Calculated properties

Crystal & Space group & Theory & Remark & Formation energy from the elements [eV per atom] \\
\hline
rhombohedral Al$_3$InMg$_2$O$_8$ & R-3m & PBEsol & - & -2.72 \\
TaIr & P4/mmm & PBEsol & - & -0.59 \\
rhombohedral AlV$_3$Zr$_2$ & R-3m & LDA+SOC & doubtful: it includes the strain energy of another functional's geometry & -0.09 \\
monoclinic BiLaNa$_2$S$_4$ & P2/m & LDA & - & -1.39 \\
CdHg2ZnS4 & Cm & LDA & doubtful: it includes the strain energy of another functional's geometry & -0.51 \\
tetragonal Ge$_2$Se$_8$SiSn & P-4 & AM05 & doubtful: it includes the strain energy of another functional's geometry & -0.31 \\
KGaSe3 & Cmc21 & TPSS & doubtful: it includes the strain energy of another functional's geometry & -0.60 \\
orthorhombic AlHfTa & Ima2 & LDA & - & -0.19 \\
cubic Ba$_3$MgO & Pm-3m & OFR2 & - & -1.08 \\
cubic AuPdTi$_6$ & Pm-3 & PET-OMAD-S (machine-learned potential) & - & -0.39 \\
cubic CaCu$_4$Rh & F-43m & PBEsol & - & -0.06 \\
Mg2CoPtCu4 & I4/mmm & MS2 & not the ground state; doubtful: it includes the strain energy of another functional's geometry & -0.17 \\
monoclinic Nb$_2$S$_6$Sr & C2/m & r2SCAN & - & -1.29 \\
rhombohedral Ni$_3$Sr & R-3m & SevenNet-0 (machine-learned potential) & - & -0.03 \\
tetragonal Ba$_4$BiITe$_2$ & I4/mmm & TPSS & doubtful: it includes the strain energy of another functional's geometry & -1.66 \\
cubic AgLi$_7$O$_4$ & P-43m & MACE-MPA-0 (machine-learned potential) & - & -1.59 \\
TiZrCu2 & P4mm & r2SCAN+SOC & - & -0.12 \\
tetragonal P$_2$V$_3$Zr & I4mm & MS-B86bl & - & -0.89 \\
Sr3ZrAl2O9 & P-3m1 & MACE-MPA-0 (machine-learned potential) & - & -2.97 \\
tetragonal CaCu$_2$Zr & P4/mmm & SevenNet-l3i5 (machine-learned potential) & - & -0.05 \\
tetragonal CuIn$_2$Zr & P4/mmm & r2SCAN & - & -0.28 \\
tetragonal Al$_2$Se$_6$Sr$_3$ & I4/mmm & r2SCAN & - & -1.61 \\
orthorhombic Ga3AlPBi3 & Amm2 & PET-OMat-S (machine-learned potential) & - & 0.02 \\
NiSe6Br2 & P-1 & r2SCAN & doubtful: it includes the strain energy of another functional's geometry & -0.19 \\